Pb2(BO3)Br (P321), O on Br's site, in the growth that favours it most by r2SCAN with HSE06 band edges => formation energy with Fermi level in mid gap 1.37 eV
tetragonal Ag$_{2}$GaBS$_{4}$ (I$\bar{4}$, tetragonal), interstitial H atom, under the most favorable growth conditions for the defect by r2SCAN with HSE06 band edges => formation energy with Fermi level at valence band top (charge +1) 0.41 eV, formation energy with Fermi level at valence band top (charge -1) 3.16 eV
cubic ordered Mg$_{0.75}$Zn$_{0.25}$S (P$\bar{4}$3m, cubic), antisite Zn on the S sublattice by r2SCAN with HSE06 band edges (remark: further charges may be stable) => transition level above valence band (+2/+1) 2.39 eV, transition level below conduction band (+2/+1) 1.71 eV, transition level above valence band (+1/0) 2.75 eV, transition level below conduction band (+1/0) 1.35 eV, transition level above valence band (0/-1) 3.77 eV, transition level below conduction band (0/-1) 0.33 eV
MgZrN2 (I41/amd), Mg on Zr's site, in the growth that favours it most by r2SCAN with HSE06 band edges (remark: further charges may be stable) => formation energy with Fermi level in mid gap 1.74 eV
orthorhombic KNb$_{3}$O$_{8}$ (Cmcm, orthorhombic), W atom occupying a Nb lattice site, frac. coords [0, 0.37, 0.06], Wyckoff symbol 8f by r2SCAN with HSE06 band edges (remark: further charges may be stable) => unpaired electrons (charge +1) 0.00, unpaired electrons (charge 0) 1
tetragonal DyCoIn$_{5}$ (P4/mmm, tetragonal), (100)-oriented surface, terminated by DyCoIn$_{2}$ over 3 In and, on the other side, terminated by 3 In over DyCoIn$_{2}$ by r2SCAN => mean surface energy 0.99 J/m², mean tensile surface stress averaged over directions 1.8 N/m
orthorhombic BiPS$_{4}$ (Ibca, orthorhombic), Zr atom occupying a Bi lattice site, Wyckoff 8e, fractional coordinates (0, 0.25, 0.11), defect formation energy minimized over allowed chemical potentials by r2SCAN+rVV10 with HSE06 band edges (remark: further charges may be stable) => formation energy with Fermi level in mid gap 0.23 eV
orthorhombic NbPdSi (Pnma, orthorhombic), neutral Nb-site vacancy, niobium-rich environment by r2SCAN => formation energy 2.34 eV
hexagonal ordered W$_{0.25}$Mo$_{0.75}$Se$_{2}$ (P$\bar{6}$m2, hexagonal), Mo-site vacancy, Wyck. 2h, x/a = 1/3, y/b = 2/3, z/c = 0.25, growth limit with the lowest defect E$_{f}$ by r2SCAN+rVV10 with HSE06 band edges (remark: further charges may be stable) => formation energy with Fermi level at valence band top (charge 0) 3.79 eV, formation energy with Fermi level at valence band top (charge -1) 4.19 eV, formation energy with Fermi level at valence band top (charge -2) 5.11 eV
C7H9Cl4Hg2NO (P-1), (010) surface, ending in Hg over Cl by r2SCAN+rVV10 => outer atoms move out from slab middle (Hg) -0.85 Å
tetragonal BaAgSeF (P4/nmm, tetragonal), antisite Ag on the Ba sublattice, under the most favorable growth conditions for the defect by r2SCAN with HSE06 band edges => formation energy with Fermi level at valence band top (charge 0) 1.77 eV, formation energy with Fermi level at valence band top (charge -1) 1.84 eV, formation energy with Fermi level at valence band top (charge -2) 4.61 eV
orthorhombic ordered Ba$_{0.5}$Ca$_{0.5}$O (Pnma, orthorhombic), antisite Ca on the Ba sublattice by r2SCAN with HSE06 band edges => zero phonon line (electron capture at charge +1) 3.62 eV, relaxation energy (electron capture at charge +1) 1.02 eV, mean phonon energy (electron capture at charge +1) 46 meV, lower bound on the Huang Rhys factor (electron capture at charge +1) 22.4, classical barrier to nonradiative capture (electron capture at charge +1) 1.65 eV, emission peak if radiative (electron capture at charge +1) 2.60 eV
tetragonal Cr$_{5}$B$_{3}$ (I4/mcm, tetragonal), neutral Cr-site vacancy, 4c position, (x, y, z) = (0, 0, 0), chromium-rich environment by r2SCAN => formation energy 1.81 eV
BN, Be migration by the interstitial mechanism, zinc-blende, charge +2 by CCSD(T) embedded in RPA+ (remark: this method missed its lab check) => migration barrier (in all three dimensions) 1.99 eV
Ge$_{x}$Sn$_{1-x}$Se (x = 0.75) (Pnma, orthorhombic), configurationally random alloy by r2SCAN+rVV10 => formation energy -0.28 eV per atom
wurtzite-derived Mg$_{2}$PN$_{3}$, O atom occupying a N lattice site, Wyckoff site 8b, x = 0.14, y = 0.2, z = 0.55, growth conditions minimizing the defect formation energy by r2SCAN with HSE06 band edges => formation energy with Fermi level in mid gap 1.13 eV
hexagonal BaAuP (P6$_{3}$/mmc, hexagonal), (0001)-oriented surface, terminated by a half-occupied layer of Ba over AuP by r2SCAN+rVV10 => tensile surface stress averaged over directions 0.7 N/m
trigonal Y$_{6}$MnGe$_{2}$S$_{14}$ (P3, trigonal) by r2SCAN => formation energy -1.78 eV per atom
rutile GeO$_{2}$, pair made of a F atom occupying an O lattice site and a N atom occupying an O lattice site by HSE06 => binding energy (positive if they attract) (Fermi level at mid-gap) 0.36 eV, binding energy (positive if they attract) (Fermi level at the conduction band's bottom) 0.72 eV, binding energy (positive if they attract) (between neutral defects) 2.23 eV
monoclinic MoTe$_{2}$O$_{7}$ (P2$_{1}$/c, monoclinic), (011)-oriented surface, terminated by a half-occupied layer of O over Te, from the bulk band edges by r2SCAN => ionization energy 7.92 eV
tetragonal BaMg$_{2}$Sn$_{2}$ (P4/nmm, tetragonal), (001)-oriented surface, terminated by Ba over Sn, 2 Mg, Sn and Ba by r2SCAN => work function 1.71 eV
double perovskite La$_{2}$MgGeO$_{6}$, Al atom occupying a Mg lattice site, under the most favorable growth conditions for the defect by r2SCAN with HSE06 band edges (remark: further charges may be stable) => formation energy with Fermi level at valence band top (charge +1) -2.84 eV, formation energy with Fermi level at valence band top (charge -1) 7.75 eV
thortveitite-type Zn$_{2}$P$_{2}$O$_{7}$, In atom occupying a Zn lattice site, under the most favorable growth conditions for the defect by r2SCAN with HSE06 band edges => formation energy with Fermi level in mid gap 0.00 eV
o-HfO$_{2}$ (Pca2$_{1}$, orthorhombic), interstitial Cu atom by r2SCAN with HSE06 band edges (remark: further charges may be stable) => zero phonon line (electron capture at charge +2) 4.12 eV, relaxation energy (electron capture at charge +2) 1.19 eV, emission peak if radiative (electron capture at charge +2) 2.94 eV, emission width at 300 K (electron capture at charge +2) 0.71 eV